When CH4 adsorbed on Ir(111), with a quarter layer of O in fcc hollows (2×2) (coverage 0.98 per nm², intact) is calculated with r2SCAN+rVV10, the shortest H-Ir bond length between adsorbate and surface is 2.20 Å and the largest change in C-H bond length on adsorption is 0.023 Å.